monoclinic Cu$_{16}$Cd$_{7}$SnSi$_{8}$S$_{32}$(100) (space group Cm, no. 8) by r2SCAN meta-GGA -> surface energy σ 0.24 J/m²